Computed values

At the r2SCAN+rVV10 level, a top Al atom (originally bonded to 3 O) carrying 2 HCOO (the surface has 2 H on its O atoms) on uncovered amorphous Al$_{2}$O$_{3}$ surface (1.11 nm^2 surface supercell) (remark: one patch of a glass that a learned potential made) shows a Bader partial charge on the aluminum atom of 2.60 e, a Q$_{Bader}$(ligands, total) of -1.77 e, a Δz(Al), outward positive of 0.67 angstrom, a shortest Al–surface bond length of 1.77 angstrom and a number of surface atoms still bonded to the Al atom of 3.